compound & space group & functional & remark & conduction-band effective mass [m₀] \\
\hline
Na$_{2}$TlInI$_{4}$ & #10 & DFT (LDA) & doubtful & 0.30 \\
LaBiAl$_{2}$O$_{6}$ & #107 & PBEsol+D3(BJ) & - & 0.33 \\
Sr2SeF2 & I4/mmm & DFT (PBEsol) & - & 0.57 \\
Sn$_{3}$ZrSe$_{8}$ & #164 & SOGGA & - & 0.44 \\
BaYSe$_{2}$F & #123 & DFT (LDA) & - & 0.32 \\
Ca$_{4}$Al$_{3}$GaAs$_{4}$O$_{4}$ & #1 & DFT (r2SCAN) & - & 0.74 \\
Cu$_{2}$MgSiO$_{4}$ & #12 & hybrid DFT (HSE06) & - & 0.53 \\
PbSn2ZnSe3S & Cm & DFT (PBEsol) & doubtful & 0.37 \\
InScAl$_{3}$N$_{5}$ & #160 & MN15-L & - & 0.30 \\
Rb$_{2}$Li$_{2}$GeO$_{4}$ & #12 & TASK & - & 0.54 \\
magnesium orthogermanate (Mg$_{2}$GeO$_{4}$) & #121 & DFT (PBEsol) & - & 0.39 \\
Ba$_{4}$ZnO$_{5}$ & #79 & DFT (r2SCAN) & - & 0.42 \\
Zn4Se3Te & Cm & DFT (r2SCAN) & - & 0.13 \\
BaSrTiSeS$_{3}$ & #4 & DFT (LDA) & - & 1.88 \\
ZnCd$_{2}$Al$_{3}$Bi$_{3}$Te$_{3}$ & #8 & TASK & - & 0.07 \\
InGa$_{2}$Te$_{2}$Se & #8 & r2SCAN+D3(BJ) & - & 0.22 \\
AgZnSbO$_{4}$ & #82 & DFT (r2SCAN) & - & 0.30 \\
KGaH$_{2}$ & #63 & DFT (PBEsol) & - & 0.13 \\
SrCu2SiS4 & I-42m & r2SCAN+D3(BJ)-ATM & - & 0.50 \\
Na$_{2}$SnCl$_{5}$F & #8 & r2SCAN+D3(BJ)-ATM & - & 0.64 \\
IrAsS & #29 & DFT (r2SCAN) & - & 0.63 \\
Ca$_{2}$LaTaO$_{6}$ & #148 & hybrid DFT (HSE06) & - & 0.72 \\
Cs$_{2}$TeBr$_{3}$Cl$_{3}$ & #8 & hybrid DFT (HSE06) & - & 0.59 \\
Cd$_{2}$Cl$_{3}$Br & #25 & GLLB-SC & - & 0.40 \\
CaMg$_{2}$NSb & #123 & DFT (r2SCAN) & - & 0.10 \\
NbIrSi & #216 & DFT (r2SCAN) & - & 0.23 \\
InPO$_{2}$S$_{2}$ & #1 & DFT (PBEsol) & - & 0.52 \\
MgCdSi2P4 & I-4 & HLE17 & - & 0.47 \\
Li$_{2}$GaRhO$_{4}$ & #10 & N12 & - & 1.10 \\
In$_{2}$BiSbS$_{6}$ & #31 & DFT (PBEsol) & - & 0.37 \\
TlNaS & #129 & DFT (LDA) & - & 0.26 \\
Fr2ZnF4 & I4/mmm & DFT (r2SCAN) & - & 0.37 \\